Simulation summary

[DFT-r2SCAN] a-InGaZnO (In:Ga:Zn = 2:2:1), O atom (bonded to 1 In and 2 Ga; 2.81 Å from the defect) at interstitial H (charge -1; as H on metal; nearest metals In at 1.9 Å, In at 2.0 Å, Ga at 2.6 Å, Ga at 3.1 Å and In at 3.1 Å) (remark: such values missed their lab check; a learned potential made the glass; usually not the lowest form at this charge; the sign means little, as η is near 1): electric quadrupole coupling constant C_Q of the O-17 nucleus = -4.66 MHz, quadrupolar asymmetry = 0.96
[r2SCAN+rVV10] zinc blende AlN co-doped with 8.33% B and 8.33% Lu on the cation sites, zero stress, one Al40B4Lu4N48 special quasirandom structure (SQS) (remark: not checked against measurements): lattice parameter a = 4.368 angstrom
[HISS + transition-state theory with r2SCAN prefactors] a-In-Ga-O (In:Ga = 2:1) containing an H_i defect, model 8 (180 atoms/cell) (remark: a learned potential made the glass; the activation energy is too high, to judge by measurements): activation energy of diffusion for the defect in the +1 charge state, 100–400 °C = 1.49 eV, lg(D_0 / cm² s⁻¹), charge state +1, Arrhenius fit over 100–400 °C = -0.8
[r2SCAN+rVV10] amorphous TiO2 with 4.1 OH per nm², reaction O-H* + Ru(tmm)(CO)3 → O-Ru(CO)3(tmm·H)* (Ru(tmm)(CO)3 = tricarbonyl(trimethylenemethane)ruthenium) at a full inhibitor layer of trimethoxy(propyl)silane (bound by Si(nPr)(OMe)3 + H* → SiC5H13O2* + CH4O; 2.0 per nm²), less one molecule per cell,, 1.46 nm² cell (remark: not checked against measurements; one patch of a glass that a learned potential made): ΔE_TS (vs. separated reactants) = 0.41 eV, activation barrier relative to the adsorbed state = 1.23 eV, transition-state destabilization by the inhibitor (positive if raised), inhibited minus uninhibited surface at their respective best sites = 0.13 eV, reaction energy from the separated reactants to the adsorbed products = -0.75 eV
[PBEsol on rescaled r2SCAN geometries] CoSi (P213), self-supporting film (orientation (100), thickness 0.44 nm), 8 atomic planes, Co/Si-terminated top and bottom, each cut 1.32 Å above the next Co/Si plane, 300 K, J ∥ higher-σ in-plane <100> axis (remark: not checked against measurements; functionals differ widely on its moments): ballistic-limit G/W = 3.75 G₀/nm, conductance per unit cross-section in the ballistic limit = 0.663 ×10¹⁵ S/m², ballistic conductance per area normalized to the bulk value = 8.76, fraction of bulk conductivity at the same constant scattering time = 10.2, ratio of majority-spin to total ballistic conductance = 45 %
[DFT-PBEsol] hydroxylated (101) face of α-cristobalite SiO2 with 4.9 OH nm⁻² present as single silanols, band of the Si-O stretch of OH bonded to Hf and Si (mixed with the motion of the slab's own bonds; one mode per cell) at the reacting site before the step Hf-O-H* + SiH3(NiPr2) → Hf-O-SiH3* + HNiPr2 (earlier: HfCl4 binds at O-H and loses Cl as HCl, then H2O replaces the grafted group's Cl with OH, releasing HCl (three times)), in-plane cell area of 1.6 nm²: mean bond length ⟨r⟩ of the stretching bonds = 1.679 angstrom
[DFT-r2SCAN] amorphous In-Zn mixed oxide with a molar In-to-Zn ratio of 1:3, O atom (bonded to 4 Zn; 3.18 Å from the defect) at an O vacancy holding one H (charge +1; as H on metal; the missing O was bonded to 1 In and 3 Zn; nearest metals Zn at 1.9 Å, Zn at 1.9 Å, Zn at 2.5 Å, In at 2.7 Å and In at 3.3 Å) (remark: not checked against measurements; a learned potential made the glass; the structure isn't a minimum in HSE06; without the cell's charged background, about 0.2 eV higher per unit of positive charge; with the core hole its sign may differ): initial-state O 1s core-level binding energy shift relative to the O average in the defect-free film = -0.26 eV, initial-state chemical shift of the O 1s XPS binding energy from the same atom's defect-free value = -0.09 eV
[r2SCAN+rVV10] surface-fluorinated monoclinic HfO2(-111) (F coverage: 18.3 atoms/nm²), reaction Hf(NMe2)2* + F* + Ga(NMe2)3(g) → Hf(NMe2)3* + GaF(NMe2)2(g) at a top Hf atom (originally bonded to already come out onto the surface, 6.3 Å from its site, and has 6 F), for a reconstructed variant of the surface, lateral cell area 1.31 nm² (remark: not checked against measurements; the surface has many rebuilt forms, and lower ones may exist; the surface is metastable, as it has a lower form): energy of reaction for ligand uptake = 0.39 eV
[DFT-r2SCAN] InP (F-43m) with 6.25% of the In atoms replaced by Cd (1.2×10²¹ cm⁻³), periodically arranged neutral impurities, cell dimensions from r2SCAN+rVV10 for the undoped crystal, no spin-orbit interaction (remark: not checked against measurements): free-hole count per dopant = 1
[r2SCAN+rVV10] freestanding (11-20)-oriented film of wurtzite ZnO (P63mc, 10 cation layers thick), 1 NH3 adsorbed on each surface per 29 Å² cell (remark: not checked against measurements): average bond length d_avg between surface NH3 and its 1 coordinating cation = 2.05 angstrom, mean QTAIM charge of surface NH3 with 1 nearest-neighbour cation = 0.09 e, average bond length of 3-fold coordinated surface O = 1.92 angstrom, mean net Bader charge of surface O coordinated to 3 metal atoms = -1.25 e
[DFT-PBEsol] tantalum cluster (n = 6) on a bare alpha-phase Al2O3(0001) substrate, lowest-energy structure found, unreacted with the surface (remark: the same calculation in r2SCAN+rVV10 missed its lab check; the flat form isn't level): energy released per atom when isolated adatoms aggregate into the cluster (positive if exothermic) = 2.55 eV, ΔE for detaching one adatom to infinite separation on the surface = 3.02 eV, formation energy per metal atom (reference: bulk metal) = 2.32 eV, mean adsorption energy per atom relative to free atoms (positive = exothermic) = 6.61 eV, dissociation energy into adsorbed 4-atom and 2-atom clusters = 4.18 eV, dissociation energy into adsorbed 3-atom and 3-atom clusters = 3.97 eV
[ωB97X-D3(BJ)] gaseous TiCl3(OEt)⁻, doublet, anion of: trichloro(ethoxo)titanium: smallest titanium–chlorine internuclear separation (central atom to ligand) = 2.310 angstrom, max. central atom-ligand distance d(Ti-Cl) = 2.326 angstrom, interatomic distance d(Ti-O) = 1.822 angstrom, min ∠Cl-Ti-Cl = 107 degrees, max. bond angle Cl-Ti-Cl = 111 degrees, smallest Cl–Ti–O bond angle = 100 degrees